| crystal | symmetry | theory | calculated least direct gap [eV] |
|---|---|---|---|
| barium zinc oxysulfide | Cmcm | DFT-PBEsol | 2.38 |